Compound  Symmetry  System  Theory  Remark  Result
TaW3S7Se  Pm, no. 6  neutral copper interstitial defect, relative to the pure elements, supercell of 24 atoms  BEEF-vdW  doubtful: it includes the strain energy of another functional's geometry  formation energy E_f 0.34 eV
HfTa2MoC4  C2/m  (010) surface, 6.3 Å film  hybrid DFT (HSE06)  doubtful: it includes the strain energy of another functional's geometry  E_surf 3.36 J/m^2
InGa2AlAs4  Pmm2, no. 25  neutral gallium-site vacancy (site 3 of 3), relative to the pure elements, supercell of 32 atoms  hybrid DFT (HSE06)  doubtful: it includes the strain energy of another functional's geometry  formation energy E_f 4.29 eV
Ti2TaMo6  C2/m, no. 12  neutral molybdenum-site vacancy (14-fold site), cell size N_atoms = 27  DFT-PBEsol  -  average DOS within approximately ±0.4 eV of the Fermi level 0.963 states/eV per atom
Mn2FeB2  P4/mbm  (101) surface, 6.4 Å film  hybrid DFT (HSE06)  -  theoretical VBM–CBM gap 0.00 eV
D011 NiAl3  -  substitutional palladium on the nickel site, sublattice concentration 1/8  PET-OMat-S (machine-learned potential)  -  energy of substitution -0.25 eV
AcCuF6  R-3m, no. 166  (11-20)-oriented surface, film thickness 3.6 Å  DFT (r2SCAN)  -  E_vac − E_CBM 7.28 eV
Sr2Rh4CuSb3  P-4m2, no. 115  neutral strontium-site vacancy, relative to the pure elements, supercell of 30 atoms  hybrid DFT (HSE06)  doubtful: it includes the strain energy of another functional's geometry  formation energy E_f 3.53 eV
Nb3WPt2Al6  R3m, no. 160  -  DFT (r2SCAN)  -  crystallographic density D_x 9.133 g cm⁻³; mean nearest-neighbor separation 2.613 Å; cell length a 5.153 Å; c lattice constant 24.07 Å; average distance from W to its 16 nearest neighbors 3.000 Å; average distance from Nb to its 16 nearest neighbors 3.012 Å
LaCoAl  C2/m, no. 12  (010)-oriented surface, film thickness 4.4 Å  DFT (r2SCAN)  -  average DOS within approximately ±0.2 eV of the Fermi level 0.728 states/eV per atom
InGa2P2Sb  Imm2, no. 44  -  DFT (LDA)  -  theoretical E_gap (HOMO-LUMO) 0.060 eV
CaMg8Rh4  I4/mmm, no. 139  substitutional palladium on the rhodium site, 25% Pd-doped  rev-vdW-DF2  doubtful: the average over energy may be far from the value at the Fermi level itself, and can even change the other way  average DOS within approximately ±0.4 eV of the Fermi level 0.478 states/eV per atom
LaHfGe3  P63/mmc, no. 194  (11-20)-oriented surface, film thickness 12.8 Å  DFT (r2SCAN)  -  mean nearest-neighbor separation 2.678 Å; slab thickness between the outermost nuclei 12.31 Å; minimum distance between any two atoms 2.489 Å
Au3In4  I-43d, no. 220  -  DFT-PBEsol  doubtful  average DOS within approximately ±0.4 eV of the Fermi level 0.293 states/eV per atom
HgB4O7  Pmn21  Al substituting for B (site 2 of 2), 1 in 16  HSE12s  -  theoretical E_gap (HOMO-LUMO) 3.781 eV
Sn3GeP4  C2/m  -  r2SCAN+D3(BJ)  -  enthalpy of mixing ΔH_mix from the R-3m end members GeP and SnP 19.27 meV per atom
MgCu2SiS3Se  Cm, no. 8  substitutional bromine on the sulfur site (site 2 of 2), sublattice concentration 1/12  DFT (LDA)  -  total spin moment m_s of the cell 0.990 Bohr magnetons; maximum local spin moment 0.509 Bohr magnetons
Co10Ni3Pt3  Imm2  -  N12  -  average DOS within approximately ±0.4 eV of the Fermi level 1.190 states/eV per atom; degree of spin polarisation around E_F -64.21 %; maximum local spin moment 1.669 Bohr magnetons
La2Cu4AsP2  C2221, no. 20  -  DFT-PBEsol  -  formation energy from the elements -0.69 eV atom⁻¹
BaNb2O6  C2/m, no. 12  (010)-oriented surface, film thickness 7.8 Å  hybrid DFT (HSE06)  -  E_vac − E_CBM 1.93 eV
Pd6AgBi  P4/mmm, no. 123  neutral silver-on-bismuth antisite, cell size N_atoms = 32  DFT (r2SCAN)  -  average DOS within approximately ±0.4 eV of the Fermi level 0.797 states/eV per atom
MgSnO2  Ama2, no. 40  (010)-oriented surface, film thickness 9.3 Å  hybrid DFT (HSE06)  -  ionisation energy 4.75 eV
LaAuO3  P21/m, no. 11  -  DFT-PBEsol  without LO-TO splitting  highest Γ-point phonon frequency 621 cm⁻¹
BaAg2SnS2Se2  C2  (100) surface, 8.2 Å film  hybrid DFT (HSE06)  -  E_vac − E_CBM 3.64 eV
Pb2SSe  I41/amd  (101) surface, 10.7 Å film  optB86b-vdW  -  E_vac − E_CBM 3.58 eV
KCd4P3  R-3m, no. 166  substitutional gallium on the cadmium site (3-fold site), sublattice concentration 1/16  hybrid DFT (HSE06)  -  theoretical E_gap (HOMO-LUMO) 0.000 eV
HfZr3S4Se4  P3  P substituting for S (next to 1 Hf and 2 Zr), 1 in 12  rVV10  doubtful  energy of substitution 2.36 eV
Al5Sb3Te3  Pm, no. 6  substitutional phosphorus on the tellurium site (2-fold site), sublattice concentration 1/9  DFT-PBEsol  doubtful  theoretical widest DOS gap near the Fermi level E_F 0.302 eV
Mo2Se3Te  -  neutral selenium-on-tellurium antisite in a sheet, cell size N_atoms = 36  DFT-PBEsol  doubtful  ionisation energy 5.43 eV
InGa2Te2Se  Cm, no. 8  -  r2SCAN-L  -  electron effective mass 0.23 m_e
Si3C  P-3m1, no. 164  neutral carbon-site vacancy, Si-rich environment, 32 atoms per supercell  PET-MAD-S 1.6 (machine-learned potential)  -  formation energy E_f 1.17 eV
Ni3B  Cmcm, no. 63  substitutional zinc on the nickel site (14-fold site), sublattice concentration 1/18  OFR2  -  average DOS within approximately ±0.4 eV of the Fermi level 0.772 states/eV per atom